DFT results

Q: What does r2SCAN+D3(BJ) give for CsRbK2S2 in P4mm?
A: The hole conductivity effective mass (directional harmonic mean) is 1.735 m_e.

Q: What does r2SCAN meta-GGA give for BiNd₂O₂ in I4/mmm?
A: The net magnetization is 1.26 μB/atom.

Task: estimate the MGGAC result for Al3InP2As2 in Pmm2.
Answer: calculated VBM–CBM gap 2.07 eV

Task: estimate the HSE06 hybrid DFT result for SnCdPAs in I2₁2₁2₁ ((100)-plane biaxial strain: +2%).
Answer: average volume per atom 27.3 A^3/atom

Q: What does TASK give for InFeB2O6 in R-3 (+1% uniaxial strain along [11-20]) (remark: not the ground state)?
A: The highest spin magnetic moment among all atomic sites is 4.310 μ_B.

Q: What does RPA@r2SCAN give for RuSe₂ (ruthenium diselenide) in P4₂/mnm?
A: The formation energy from the elements is -0.16 eV atom⁻¹.
Measurements on RuSe2 (Pa-3) find a formation enthalpy of -175.3 kJ/mol (298.15 K, weighted average of second- and third-law evaluations, selenium vapour pressure).

Q: What does PET-OMAD-S (machine-learned potential) give for GeSi₉ in I-4?
A: The lowest zone-center optical phonon frequency (negative if imaginary) is 140.2 cm^-1, the directionally averaged lattice thermal conductivity κ_L at 300 K is 37.84 W/(m·K), the κ_lat ⊥ c at 300 K is 38.37 W/(m·K), the κ_L,c(300 K) is 36.77 W/(m·K) and the isotropic average of the lattice thermal conductivity tensor at 300 K in the absence of isotopic disorder is 40.41 W/(m·K).
Measurements on Si0.9Ge0.1 (alloy, Fd-3m) find a thermal conductivity of 10 W/(m K) (323 K, approximate value, thin film).

Q: What does PET-OMAD-S (machine-learned potential) give for In₃Mg in I4/mmm?
A: The lowest zone-center optical phonon frequency (negative if imaginary) is 68.41 cm^-1.

Q: What does DFT (PBEsol) give for AgSn2Br5 in C2/c?
A: The calculated lowest direct band-gap energy E_dir is 1.893 eV.

Q: What does r2SCAN meta-GGA give for In₂NSb in R3m?
A: The electronic density of states near the Fermi level (within about 0.2 eV) is 0.396 states/eV per atom.

Task: estimate the r2SCAN meta-GGA result for CaCdZn2S4 in Amm2 (+1.5% uniaxial strain along [100], other dimensions held).
Answer: strain energy per atom 1.548 meV per atom and uniaxial stress (tension positive) 1.385 GPa

Q: What does PET-OMat-S (machine-learned potential) give for VRu₃Ta₂N₆ in P-6m2 (remark: without LO-TO splitting)?
A: The maximum zone-center phonon frequency (no LO-TO splitting) is 638 cm^-1.